{"compound": "FeCo4", "space_group": "I4/m", "system": "(310) surface", "method": "RPBE", "DFT-RPBE adsorption energy E_ads of O [eV]": -0.349}
{"compound": "HgBiSb", "space_group": "C2/m", "method": "r2SCAN+rVV10", "elongation ratio of the Wulff shape": 1.01, "flatness of the equilibrium crystal habit": 1.03, "percentage of total facet area from the dominant form in the equilibrium morphology [%]": 30, "mean surface energy of the equilibrium morphology [J m⁻²]": 0.376, "formation energy of a 5 nm nanoparticle [eV atom⁻¹]": 0.147, "sphericity (Wulff construction)": 0.89}
{"compound": "Ba2ErBiO6", "space_group": "C2/m", "system": "Zr-on-Bi substitution (Zr_Bi)", "method": "r2SCAN, against HSE06's band edges", "remark": "4f levels left out", "donor level below the CBM [eV]": 2.75, "defect acceptor level above the valence band edge [eV]": 0.99, "depth of the deepest CTL from the closest band edge [eV]": 0.99}
{"compound": "SrCaS2", "space_group": "P4/mmm", "method": "r2SCAN", "enthalpy of formation [eV atom⁻¹]": -2.43}
{"compound": "Ag2O3", "space_group": "Fdd2", "system": "neutral Ag vacancy defect (Vac_Ag)", "method": "r2SCAN", "change in total supercell magnetisation on introducing a vacancy [μB]": 1}
{"compound": "La3Sn", "space_group": "Pm-3m", "method": "r2SCAN+rVV10", "remark": "the magnetic order is undecided", "highest magnetic moment on any atom [μB]": 0.13, "saturation magnetization [T]": 0.06, "spin polarization ratio at the Fermi energy (absolute value) [%]": 8, "energetic preference for ferromagnetism over the lowest-lying alternative ordering [meV per magnetic atom]": 1}
{"compound": "Sr2Pd2Sb", "space_group": "C2/c", "method": "r2SCAN", "net magnetic moment μ [μ_B/atom]": 0.00}
{"compound": "BaMg2O3", "space_group": "Immm", "method": "r2SCAN", "electronic part of the relative permittivity at the r²SCAN level": 3.54}